First-principles data

## monoclinic zirconium dioxide, interstitial N atom (N_i), defect charge of +1
r2SCAN results
O Bader charge (one atom, 2.8 Å from the defect center): -1.34 e
O Bader charge (one atom, 3.0 Å from the defect center): -1.36 e
Zr Bader charge (one atom, 3.0 Å from the defect center): 2.66 e
Zr Bader charge (one atom, 3.1 Å from the defect center): 2.66 e
O Bader charge averaged over 3 atoms located 3.2 Å from the center of the defect: -1.34 e
Zr Bader charge (one atom, 3.2 Å from the defect center): 2.65 e

## antipolar orthorhombic (Pbca) Hf0.5Zr0.5O2 with Gd on 6.25% of the cation sites and compensating vacancies on 1.56% of the O sites, stress-free, one quasi-random Hf15Zr15Gd2O63 cell
HSE06 on r2SCAN+rVV10 geometries results
remark: not checked against measurements; 4f levels left out
theoretical bandgap energy (counting any defect levels): 5.02 eV

## B adatom on Mo(321) precovered with 23.4 B atoms per nm², in-plane cell area 1.11 nm²
rev-vdW-DF2 results
remark: the layer has a lower arrangement that the search missed
shortest bond between an B atom of the adsorbate and an B atom of the surface: 1.64 angstrom
minimum adsorbate–surface B–Mo distance: 2.15 angstrom

## solid C20H40Cl2N4Si2 (SMILES CC(C)(C)N1C=CN(C(C)(C)C)[Si]1(Cl)[Si]1(Cl)N(C(C)(C)C)C=CN1C(C)(C)C), 4 formula units per primitive cell of the P21/c molecular crystal
r2SCAN+rVV10//rev-vdW-DF2 results
remark: the same calculation in rev-vdW-DF2 missed its lab check on differences between like compounds
ΔE_sub (static, no vibrations): 140.5 kJ/mol
approximate solid-to-gas enthalpy change at 298 K (static energy change − 2RT): 135.5 kJ/mol

## ruthenium aluminide (Pm-3m, No. 221), cobalt replacing ruthenium at the fault corresponding to the peak of the [001](110) GSFE curve
r2SCAN results
remark: this method probably overstates the magnetism
Q_Bader(Co), site nearest the fault plane: -0.81 e
shortest interatomic distance from Co at the site adjacent to the fault plane (closest site): 2.454 angstrom
Q_Bader(Co), far from the fault: -1.19 e
d_NN(Co) far from the fault: 2.55 angstrom

## film of HfO2 on SiO2-covered Si(110), mean line of the regular O atoms inside the amorphous SiO2 on the channel's lower face in a stack
r2SCAN ΔSCF on HSE06 geometries results
remark: one small model of the interface; includes this model's interface dipole
O 1s core-electron binding energy (CEBE) from the Si VBM, anchored to one measured line: 532.08 eV

## H-terminated Si(110) (apart from the reaction site), band of the scissor of SbH2 bonded to Si (one mode per cell) at the reacting site after the step SbH3(g) → SbH2* + H* (at two bonded surface atoms (bare Si and bare Si)), in-plane cell area of 1.3 nm²
PBEsol results
remark: not checked against measurements; the product may have lower forms
per-cell infrared absorption intensity for light polarized normal to the surface: 3.8 km/mol

## Li2AgPb (F-43m, No. 216), r2SCAN-optimized geometry
PBEsol results
ρ₀λ figure of merit in the constant-mean-free-path approximation: 12.9 ×10⁻¹⁶ Ω m²

## Ru(c-CH2CHCHCHCHCH)(CO)3* → Ru(CO)3* + c-CH2CHCHCHCHCH* on Ru(10-11)
r2SCAN+rVV10//rev-vdW-DF2 results
remark: the same calculation in rev-vdW-DF2 missed its lab check; the barrier may be too low, as DFT didn't follow the whole path
forward activation barrier from the adsorbed reactant: 0.26 eV

## Ir(CH3C(O)CHC(CH2)O)(acac)2 adsorbed on Al/Ir-terminated IrAl(110), acac: acetylacetonate
r2SCAN+rVV10//rev-vdW-DF2 results
remark: the same calculation in rev-vdW-DF2 missed its lab check
formation energy (reference phases: Ir(s), CH4(g), H2O(g), H2(g)): 16.35 eV

## beta-gallium(III) oxide, Ga-site vacancy paired with F replacing O (V_Ga–F_O), ground-state configuration in each charge state
HSE06 results
remark: not checked against measurements
lowest principal value of the defect elastic dipole, q = -2, Fermi energy at the valence-band maximum (expansion positive): -15.2 eV
median eigenvalue of P_ij for q = -2 and E_F = E_v (positive = lattice expansion): 4.0 eV
highest principal component of the elastic dipole tensor, P_max (charge state -2, Fermi level at the valence band maximum, positive for expansion of the host): 8.2 eV

## clean TiN(100), tetrakis(dimethylamido)molybdenum adsorbed on a full inhibitor layer of butanethiol (bound by BuSH → C4H9S* + ½ H2; 5.6 per nm²), 1.78 nm² periodic slab, gas held at 10 Pa
transition-state theory on r2SCAN+rVV10 results
remark: not checked against measurements; the reference layer relaxed to a lower form; with estimated vibrations
log10(θ) at adsorption-desorption equilibrium for the intact molecule, 250 °C, reactions ignored: -9.9